| compound | space group | method | result | experiment |
|---|---|---|---|---|
| Tl2In10Ge3Te19 | C2 | r2SCAN+rVV10 | theoretical density 5.85 g/cm3; energy relative to competing phases 44 meV/atom; crystal binding energy relative to isolated atoms 3.01 eV atom⁻¹ | - |
| Cs$_{3}$AsTe$_{3}$ | R3m | r2SCAN+rVV10 | theoretical density 4.65 g/cm3; energy relative to competing phases 40 meV/atom; crystal binding energy relative to isolated atoms 2.76 eV atom⁻¹ | - |
| Cu$_{2}$SiS$_{3}$ | Imm2 | DFT (r2SCAN) | theoretical density 3.99 g/cm3; energy relative to competing phases 17 meV/atom; crystal binding energy relative to isolated atoms 4.09 eV atom⁻¹ | Cu2SiS3 (tetragonal): density = 3.63 g/cm³ (300 K, low-temperature allotrope) |
| DyCuAl$_{3}$ | I4mm | DFT (PBEsol) | theoretical density 5.75 g/cm3; total DOS at the Fermi energy 0.25 per eV per atom | - |
| WMoSe$_{4}$ | Pmma | rev-vdW-DF2 | theoretical density 8.01 g/cm3; energy relative to competing phases -1 meV/atom | - |
| Fe$_{2}$Co$_{7}$Si$_{3}$ | Immm | DFT (r2SCAN) | theoretical density 7.81 g/cm3; energy relative to competing phases -2 meV/atom; crystal binding energy relative to isolated atoms 5.07 eV atom⁻¹; total DOS at the Fermi energy 0.20 per eV per atom | - |
| VB$_{2}$AsO$_{8}$ | P$\bar{4}$ | DFT (r2SCAN) | theoretical density 3.11 g/cm3; energy relative to competing phases 16 meV/atom; crystal binding energy relative to isolated atoms 5.66 eV atom⁻¹ | - |
| Os$_{2}$Si$_{3}$ | Pbcn | DFT (r2SCAN) | theoretical density 11.01 g/cm3; energy relative to competing phases -11 meV/atom; crystal binding energy relative to isolated atoms 6.50 eV atom⁻¹ | density = 11.15 g/cm³ (orthorhombic Ru2Ge3 type, X-ray density) |
| Na$_{3}$LaN | P4/nmm | DFT (r2SCAN) | theoretical density 2.48 g/cm3; crystal binding energy relative to isolated atoms 2.97 eV atom⁻¹; total DOS at the Fermi energy 0.308 per eV per atom | - |
| In$_{4}$GaN$_{5}$ | Pna2$_{1}$ | r2SCAN+rVV10 | theoretical density 6.84 g/cm3; energy relative to competing phases 12 meV/atom; crystal binding energy relative to isolated atoms 3.99 eV atom⁻¹ | - |
| MgNb$_{2}$O$_{4}$ | R3m | r2SCAN+rVV10 | theoretical density 5.95 g/cm3; energy relative to competing phases 267 meV/atom; crystal binding energy relative to isolated atoms 6.35 eV atom⁻¹ | - |
| Hf2TiO6 | P42/mnm | r2SCAN+U | theoretical density 7.81 g/cm3; energy relative to competing phases 47 meV/atom | - |